DFT results

α-cristobalite SiO₂(101) surface with 4.9 NH₂/nm², band of the N-H stretch of weakly hydrogen-bonded NH2 bonded to Hf and Si (the higher in wavenumber of 2 such; one mode per cell) at the reacting site after the step N-H* + Hf(NEtMe)4 → N-Hf(NEtMe)3* + HNEtMe, cell area 1.6 nm² / r²SCAN+rVV10 (remark: one of several forms of this termination; the product may have lower forms) / mean bond length ⟨r⟩ of the stretching bonds: 1.021 Å / Cartesian interatomic force constant along the bond: 38.5 eV/Å² / d_HB(H···N): 2.41 Å